amorphous SiO2 surface with 4.1 OH groups per nm², band of the C-C stretch of CH3 bonded to C (mixed with the rock of CH3 bonded to C; one mode per cell) at the reacting site before the step O-H* + O-Ru(EtCp)* → (O)2Ru* + EtCpH (earlier: Ru(EtCp)(dmpd) binds at O-H and loses dmpd as Hdmpd; dmpd = 2,4-dimethylpentadienyl), simulation cell of 1.5 nm²
functional: r2SCAN+rVV10
remark: one small patch, and a learned potential made the glass
mean length of the stretching bonds: 1.525 Å
Cartesian force constant between the bond's two atoms (along the bond): 18.1 eV/Å²
share of the named motion in the band: 38 %

β-Si3N4(0001) with 6.0 NH2 and 6.0 NH per nm², band of the symmetric Si-N stretch of NH bonded to two Si (mixed with the symmetric Si-C stretch of CH3 bonded to Si; rock of CH3 bonded to Si; one mode per cell) at the reacting site after the step N-H* + SiMe2(NMe2)2 → N-SiMe2(NMe2)* + HNMe2, 1.5 nm² cell
functional: rev-vdW-DF2
remark: the product may have lower forms
mean length of the stretching bonds: 1.731 Å

hydroxylated monoclinic HfO2(-111), with 2.3 terminal OH and 2.3 bridging OH per nm², band of the O-H stretch of hydrogen-bonded OH bonded to Ga and Hf (one mode per cell) at the reacting site after the step O-H* + GaEt3 → O-GaEt2* + C2H6, 1.3 nm² cell
functional: PBEsol
remark: the product may have lower forms
mean length of the stretching bonds: 0.979 Å